{"compound": "gaseous Sc(MeCp)3", "method": "PBE0-D3(BJ)", "shortest Sc-C distance (centre to ligand) [Å]": 2.496, "longest Sc-C distance (centre to ligand) [Å]": 2.647, "intrinsic atomic orbital charge on the central Sc [e]": 1.32, "Bader charge on the central Sc [e]": 1.82}
{"compound": "gaseous [ScMe3]2", "method": "PBE0-D3(BJ)", "shortest Sc-C distance (centre to ligand) [Å]": 2.180, "longest Sc-C distance (centre to ligand) [Å]": 2.353, "intrinsic atomic orbital charge on the central Sc [e]": 1.38, "Bader charge on the central Sc [e]": 1.91, "distance between the two central atoms [Å]": 3.077}
{"compound": "gaseous [ScEt3]2", "method": "PBE0-D3(BJ)", "shortest Sc-C distance (centre to ligand) [Å]": 2.198, "longest Sc-C distance (centre to ligand) [Å]": 2.366, "intrinsic atomic orbital charge on the central Sc [e]": 1.29, "Bader charge on the central Sc [e]": 1.86, "distance between the two central atoms [Å]": 3.063}